Sr3AgSn3 in C2/m, monoclinic, Vac_{Sn}^0, in the tin-rich limit by DFT (r2SCAN) => defect formation energy 1.61 eV
Y6GaTe3S2 in C2/m, monoclinic, Vac_{Ga}^0, in the gallium-rich limit by r²SCAN+rVV10 => defect formation energy 2.55 eV
Sc2PtSi in Amm2, orthorhombic, Vac_{Sc}^0, in the scandium-rich limit by DFT (r2SCAN) => defect formation energy 3.28 eV
MgCdZn2Te4 in I-42m, tetragonal, Vac_{Zn}^0, in the zinc-rich limit by DFT (r2SCAN) => defect formation energy 2.99 eV